Computed values

| Formula | Symmetry | Functional | Result |
|---|---|---|---|
| PdNi4La2As3 | #115 | r2SCAN | plasma frequency 3.02 eV; rms Fermi velocity 2.97 ×10⁵ m/s; resistivity times mean free path 17.4 ×10⁻¹⁶ Ω m²; lowest plasma frequency 1.65 eV; highest plasma frequency 3.51 eV; resistivity times mean free path along best axis 13.2 ×10⁻¹⁶ Ω m² |
| SnBa5Cl5 | #12 | r²SCAN+rVV10 | nearest neighbours (Ba–Cl) 3.18 Å; nearest neighbours (Ba–Sn) 3.26 Å |